Calculations on a two-dimensional (2D) nanosheet of CdH$_2$O$_2$ (P$\bar{3}$m1) (3-layer) with r2SCAN+rVV10 yield a m$_e$* of 0.32 mₑ.

With PBEsol, we obtain for LaSi$_2$NbO$_8$ (I$\bar{4}$m2) (remark: doubtful) a m$_e$* of 4.86 mₑ.

With r2SCAN+rVV10, we obtain for NbAlO$_4$ (Cmc2$_1$) a m$_e$* of 2.31 mₑ.

With WC, we obtain for MgGeO$_3$ (C2/m) a m$_e$* of 0.30 mₑ.